Simulation summary

rev-vdW-DF2 predicts that NH2NH adsorbed on Ir(211) precovered with 1.6 acac per nm² (1.82 nm² cell, acac: acetylacetonate) (remark: the layer rearranges into a higher form than its reference, and a lower one may exist; the layer has a lower arrangement that the search missed; the search may have missed a lower arrangement of the layer) has a total net Bader charge summed over the adsorbate atoms of -0.07 e, an adsorption-induced work function change of -0.26 eV and a largest harmonic frequency of the adsorbed species of 3348 cm-1.
HSE06 ΔSCF on r2SCAN geometries predicts that a Ga atom (neighbours O at 1.83, 1.92, 1.94 and 1.99 Å; H at 1.70 Å; nearest metal Ga at 2.97 Å; 1.7 Å from the defect) at an O vacancy holding two H (charge 0; as two H on metals; the missing O was bonded to 2 In, 1 Ga and 1 Zn; nearest metals Zn at 2.1 Å, In at 2.2 Å, Ga at 2.3 Å, In at 2.4 Å and In at 3.3 Å) in amorphous In-Ga-Zn oxide (In:Ga:Zn = 1:2:1) (remark: not checked against measurements; a learned potential made the glass) has a core-electron binding energy shift ΔCEBE of Ga 2p from the Ga mean in the defect-free film of -0.39 eV.
hybrid DFT (HSE06) gives a pair made of the hydrogen interstitial and a gallium monovacancy in GaP (charge -1, spin 1/2, about Cs symmetry, nucleus: P with 3 Ga at 2.32 to 2.34 Å, 3.67 Å from the atom with the most spin, mean of 2 alike) (remark: the isotropic part lacks core polarization) a smallest-magnitude principal value of the ³¹P hyperfine tensor of 87.7 MHz, a ³¹P principal hyperfine coupling constant (intermediate in magnitude) of 89.0 MHz and a ³¹P HFC Azz (principal value of largest magnitude) of 138 MHz.
HSE06 ΔSCF on r2SCAN+rVV10 geometries predicts that a Cl atom (in Cl2MoO2; bonded to Mo; one of 2 alike) of reacted MoO2Cl2 (split into Cl2MoO (on O) and O (on Si)) on Si(111), with one OH on each top Si atom (coverage 0.87 per nm²) (remark: its lab check passed, but had no case like this; an idealized termination; other products may be lower) has a BE(Cl 2p3/2) relative to E_vac of the surface prior to adsorption (single-line experimental calibration) of 202.13 eV.
ωB97M-V//ωB97X-D3(BJ) gives the gas-phase oxygen transfer IrCp + N2O → IrOCp + N2 (remark: this method missed its lab check on activation energies; strong spin-orbit coupling is left out) an activation enthalpy at 298 K relative to the separated reactants on the triplet surface of -124.8 kJ/mol.
transition-state theory on r2SCAN+rVV10 gives the etch step (*O)3SiF + HF(g) + HF(g) → (*O)2SiF2 + *OH + HF(g) (HF breaking the Si-O back bond, with a second HF as the proton's relay) on α-cristobalite SiO2(101) with 4.9 NH2 per nm² (1.63 nm² cell) (remark: this method missed its lab check on barriers; the products lie above the transition state; the surface is metastable, as it has a lower form) a log₁₀ of the surface reaction rate constant k (s⁻¹) from the adsorbed state at 25 °C of -11.2, a log₁₀ of the surface reaction rate constant k (s⁻¹) from the adsorbed state at 250 °C of -1.3 and a log₁₀ of the surface reaction rate constant k (s⁻¹) from the adsorbed state at 600 °C of 3.9.
r2SCAN+rVV10 predicts that rock salt ZnO with Li on 16.7% of the cation sites and Ga on 16.7% of the cation sites (stress-free, one quasi-random Zn32Li8Ga8O48 cell) has an ECN of Zn of 5.8, an average bond distance of Zn to its bonded neighbors of 2.112 Å, an ECN of Ga of 5.9, an average bond distance of Ga to its bonded neighbors of 2.004 Å, an ECN of Li of 5.8 and an average bond distance of Li to its bonded neighbors of 2.146 Å.
rev-vdW-DF2 gives SiH2I2 adsorbed on Co/Si-terminated CoSi(100) precovered with 3.4 CH2CHCH2 per nm² (1.17 nm² cell) (remark: the layer rearranges into a higher form than its reference, and a lower one may exist; it may split as it lands) a shortest Si-Co distance (adsorbate Si, surface Co) of 2.18 Å, a shortest H-Co distance (adsorbate H, surface Co) of 1.53 Å, a shortest I-Co distance (adsorbate I, surface Co) of 2.62 Å, a largest I-Si bond length inside the adsorbate of 2.65 Å and a largest Si-H bond length inside the adsorbate of 1.86 Å.
r2SCAN on HSE06 geometries gives a pair made of a magnesium-on-zirconium substitution and a carbon-on-oxygen substitution in monoclinic ZrO2 (P2_1/c, no. 14) (charge 0, spin 1, on the O site with 3 Zr at a mean 2.09 Å, about C1 symmetry, nucleus: Zr with 6 O at 2.11 to 2.20 Å and 1 C at 2.36 Å, 2.36 Å from the atom with the most spin) (remark: the isotropic part is numerically unsure by about 3 MHz; the isotropic part lacks core polarization; in a test radical the isotropic part was over 25% off the all-electron value) a ⁹¹Zr isotropic hyperfine coupling constant of -27.5 MHz.
r2SCAN ΔSCF on r2SCAN+rVV10 geometries gives a C atom (in C9H21O3Ti; bonded to H, O and 2 C; C-O 1.42 Å, C-C 1.52 Å) of the adsorbed product of the step Ti(OiPr)4 → Ti(OiPr)3* + OiPr* on bare wurtzite ZnO(10-10) (coverage 0.75 per nm²) (remark: its lab check passed, but had no case like this; the product may have lower forms) a BE(C 1s) relative to E_vac of the surface prior to adsorption (single-line experimental calibration) of 292.41 eV.
RPBE//rev-vdW-DF2 gives adsorbed atomic H on Si-terminated NbSi2(10-12) precovered with N(CH3)2 at 3.9 × 10¹⁴ cm⁻² (1.53 nm² cell) (remark: the same calculation in rev-vdW-DF2 missed its lab check on clean surfaces) a formation energy relative to H2(g) of -0.26 eV and a weakening of adsorption relative to the clean surface (positive if weaker) of 0.06 eV.
HSE06 on r2SCAN+rVV10 geometries predicts that polar Pca2₁ ZrO2 with cation-site fractions of 6.25% Sc and 3.12% Mo (stress-free, one quasi-random Zr29Sc2MoO64 cell, uniform polarization reversal with the polar and spacer layers swapping roles) (remark: the band's highest image may be no saddle; another path to the same state is lower) has a calculated bandgap energy (at the transition state) of 3.78 eV.